{"compound": "WNiOs2", "space_group": "Cmcm", "system": "element: Ni", "method": "r2SCAN, with a core hole", "average Ni 2p3/2 core-electron binding energy (CEBE) in the core-hole approach [eV]": 853.06, "range of Ni 2p3/2 core-level binding energies across sites [eV]": 0.00}